Computed values

* Ni(111) on BaO-ended BaZrO3(001) (cubic perovskite structure): r2SCAN+rVV10 interfacial distance 2.38 angstrom
* Ir(111) bonded to MoN(0001): r2SCAN+rVV10 interfacial distance 1.49 angstrom